Calculated properties

double perovskite La2NiRuO6 by r²SCAN → modulus of elasticity in shear 53 GPa, Young's modulus E 143 GPa
Mg4ZnSe5 [R3m] by r2SCAN+rVV10 → modulus of elasticity in shear 19 GPa, Young's modulus E 50 GPa
CaGeSe2 [P21/c] by r2SCAN+rVV10 → modulus of elasticity in shear 21 GPa, Young's modulus E 53 GPa
thallium neodymium telluride TlNd3Te2 [C2/m] by r²SCAN → modulus of elasticity in shear 28 GPa, Young's modulus E 73 GPa
yttrium scandium sulfide YScS2 [R-3m] by r²SCAN → modulus of elasticity in shear 51 GPa, Young's modulus E 132 GPa
Ti5GeSi2 [I4/mcm] by r²SCAN → modulus of elasticity in shear 90 GPa, Young's modulus E 222 GPa
6H-BaFeO3 [P6_3/mmc] by r²SCAN → modulus of elasticity in shear 79 GPa, Young's modulus E 199 GPa
barium oxide BaO3 [Aea2] by r2SCAN+rVV10 → modulus of elasticity in shear 19 GPa, Young's modulus E 52 GPa